First-principles data

crystal  symmetry  system  theory  theoretical band gap [eV]
orthorhombic Li2MgI4  No. 65  -  PBEsol  3.3
trigonal Ti3VS3Se5  No. 156  at the lattice parameters of Mo3VS3Se5  rev-vdW-DF2  0.0
Fe14CoGa  Cmmm  -  PBEsol  0.0
monoclinic HSbTe2  No. 12  -  SCAN  0.2
monoclinic Nb2V2B3  No. 12  -  HSE12s+SOC  0.0
orthorhombic Ca2Pt2Al  No. 71  -1.5% [001] uniaxial strain  BLYP  0.0
orthorhombic Ti3MoCo2Si2Ge  No. 46  -  PBEsol  0.0
cubic In2Ga2PAs3  No. 216  -  BEEF-vdW  0.0